r2SCAN gives tetragonal W$_{7}$Nb (P4/mmm, #123) (uniaxial [110] strain of +3.6%) a V/N of 16 Å3/atom.

rMS-RPBEl predicts that V2S5 (P21/m) has an electronic density of states near the Fermi level (within about 0.4 eV) of 0.178 states/eV per atom.

CHGNet 0.3.0 (machine-learned potential) predicts that Co3Ni (Pm-3m) (at 8 GPa) has a V/N of 10 Å3/atom.

PBEsol predicts that PbRuO3 (Pnma) (at 6 GPa) (remark: doubtful: the cells may differ in a second way, such as a distortion that only some of them made, so their differences needn't come from the stated change) has a spin polarisation near the Fermi level of -6.25 % and a highest spin moment of any atom of 0.334 μ_B.

r2SCAN predicts that tetragonal PbSr$_{4}$O$_{5}$ (I4, #79) has an enthalpy of formation of -2.7 eV/atom.

r2SCAN predicts that HfOS (P213) (+3% uniaxial strain along [001]) has a V/N of 15 Å3/atom.

CHGNet 0.3.0 (machine-learned potential) predicts that MnP-type MoAs has a V/N of 17 Å3/atom.

MACE-MPA-0 (machine-learned potential) gives tetragonal Rh$_{9}$CrV$_{2}$ (P4/mmm, #123) (at the lattice parameters of V$_{2}$CrCo$_{9}$) a bulk modulus B of 784 GPa.